First-principles data

Task: estimate the BLYP result for the Sb(Sn) defect in delta-AuSn (P6_3/mmc) (1 out of 16) (remark: doubtful: it includes the strain energy of another functional's geometry).
Answer: substitution energy E_sub 0.11 eV